First-principles data

1. SnPtS4, sheet: HSE ionization potential 6.79 eV
2. molybdenum(IV) selenide, ultrathin sheet: HSEsol ionization potential 5.82 eV
3. 2H-gallium monophosphide(10-10), 13.4-Å-thick slab: GGA-PBE ionization potential 5.24 eV [experiment: GaP (F-43m): ionisation energy 6 eV (approximate)]
4. WMo2S6 (Cm), ultrathin sheet, 1-layer: HSE06@PBE ionization potential 6.01 eV
5. wurtzite AlN (P63mc), (10-10) surface, 5.4 Å film: r²SCAN+D3(BJ) ionization potential 5.92 eV [experiment: AlN (P63mc): ionisation energy 9.5 eV (air-exposed epitaxial film, unchanged after sputter and anneal, synchrotron ARUPS)]
6. Cu2NI(100) (C2), 9.3-Å-thick slab: RPBE ionization potential 5.63 eV
7. rocksalt calcium monotelluride(001), 9.4-Å-thick slab: GGA-PBEsol ionization potential 4.65 eV
8. ordered InP0.5As0.5(11-20) (R3m), 4.2-Å-thick slab: LDA ionization potential 5.33 eV
9. MgCdSSe(11-20) (P3m1), 6.2-Å-thick slab: MS2 ionization potential 6.10 eV
10. gallium orthoniobate(100) (I-4m2), 5.7-Å-thick slab: HSE06@PBE ionization potential 7.72 eV
11. B2 caesium iodide(110), 6.6-Å-thick slab: revPBE+D3 ionization potential 4.91 eV [experiment: CsI (Pm-3m): ionisation energy 6.45 eV (photoelectric threshold)]
12. elemental silicon(111), d_slab = 9.4 Å, hydrogen termination: r²SCAN ionization potential 4.96 eV